When Ga$_4$AlAs$_5$ [Cm, No. 8] is calculated with vdW-DF, the directionally averaged hole effective mass (harmonic mean) is 0.082 m₀.

We ran HSE06@PBE on the (010) surface of Ga2GeSiO7 [Cm] (4.1 Å film) and found that its VBM depth below vacuum is 7.49 eV.